{"compound": "amorphous Ga-Zn-O with Ga:Zn = 5:1", "system": "Ga atom (bonded to 4 O; 3.05 Å from the defect) at interstitial H (charge -1; as a hydroxyl; nearest metals Zn at 2.3 Å, Ga at 2.3 Å, Ga at 2.4 Å, Ga at 2.7 Å and Ga at 3.0 Å)", "method": "r2SCAN meta-GGA", "remark": "not checked against measurements; a learned potential made the glass; metals trap two of the electrons; includes a lasting rearrangement of the glass; without the cell's charged background, about 0.2 eV higher per unit of positive charge; with the core hole its sign may differ", "initial-state Ga 1s core-level shift (CLS) from the mean Ga binding energy in the defect-free film [eV]": 0.10, "defect-induced initial-state shift in the Ga 1s binding energy of the same atom [eV]": -0.08}